r2SCAN run on ScZn2In (space group Amm2) finished: volume = 18.4 Å³/atom
r2SCAN+rVV10 run on Cs3Rb2O8 (space group C2/m) finished: volume = 23.5 Å³/atom